Calculated properties

decomposition of surface-bound CH$_3$C(O)O to surface-bound CH$_2$C(O)O and hydrogen adatom on Rh(211) by rev-vdW-DF2 => r(C···H) of the scissile bond in the transition structure 1.54 Å, magnitude of the imaginary frequency at the transition state in the rigid-slab approximation 954 cm-1, Q$_{ads}$^TS (Bader, net) -0.64 e, ZPVE correction to the forward barrier height -0.17 eV
decomposition of surface-bound CH$_3$NHCHCH$_2$ to surface-bound CH$_3$NHCCH$_2$ and hydrogen adatom on Ru(0001) by rev-vdW-DF2 => r(C···H) of the scissile bond in the transition structure 1.52 Å, magnitude of the imaginary frequency at the transition state in the rigid-slab approximation 826 cm-1, Q$_{ads}$^TS (Bader, net) -0.24 e, ZPVE correction to the forward barrier height -0.13 eV
the reaction CH2CHCCH* + O* → CHCHCCH* + OH* on Mo(110) by rev-vdW-DF2 => r(C···H) of the scissile bond in the transition structure 1.55 Å, transition-state H–O distance for the bond being formed 1.21 Å, magnitude of the imaginary frequency at the transition state in the rigid-slab approximation 1371 cm-1, Q$_{ads}$^TS (Bader, net) -2.42 e, ZPVE correction to the forward barrier height -0.11 eV
decomposition of surface-bound CH$_3$CH$_2$O to surface-bound CH$_3$CHO and hydrogen adatom on Co(0001) by rev-vdW-DF2 => r(C···H) of the scissile bond in the transition structure 1.55 Å, magnitude of the imaginary frequency at the transition state in the rigid-slab approximation 911 cm-1, Q$_{ads}$^TS (Bader, net) -0.58 e, ZPVE correction to the forward barrier height -0.19 eV
decomposition of surface-bound Ir(C$_2$H$_5$)F$_5$ to surface-bound Ir(C$_2$H$_4$)F$_5$ and hydrogen adatom on Ir(111) by rev-vdW-DF2 (remark: further bonds break past the saddle) => r(C···H) of the scissile bond in the transition structure 1.62 Å, magnitude of the imaginary frequency at the transition state in the rigid-slab approximation 779 cm-1, Q$_{ads}$^TS (Bader, net) -1.05 e, ZPVE correction to the forward barrier height -0.14 eV
reaction CH$_2$NC(CH$_3$)NCH(a) → CH$_2$NC(CH$_3$)NC(a) + H(a) on δ-Ni$_2$Si(100), Ni termination, b < a < c axis convention by rev-vdW-DF2 => r(C···H) of the scissile bond in the transition structure 1.60 Å, magnitude of the imaginary frequency at the transition state in the rigid-slab approximation 618 cm-1, Q$_{ads}$^TS (Bader, net) -0.91 e, ZPVE correction to the forward barrier height -0.15 eV
CHOH(ads) → COH(ads) + H(ads) on NiAl(110) with mixed Al/Ni termination by rev-vdW-DF2 => r(C···H) of the scissile bond in the transition structure 1.53 Å, magnitude of the imaginary frequency at the transition state in the rigid-slab approximation 643 cm-1, Q$_{ads}$^TS (Bader, net) -0.86 e, ZPVE correction to the forward barrier height -0.15 eV
*Ti(C$_2$H$_5$)Cl$_3$ → *Ti(C$_2$H$_4$)Cl$_3$ + *H on Al$_3$Ti(110) (Al-terminated) by rev-vdW-DF2 (remark: the program warned about an electronic state; further bonds break past the saddle) => r(C···H) of the scissile bond in the transition structure 1.57 Å, magnitude of the imaginary frequency at the transition state in the rigid-slab approximation 528 cm-1, Q$_{ads}$^TS (Bader, net) -1.51 e, ZPVE correction to the forward barrier height -0.12 eV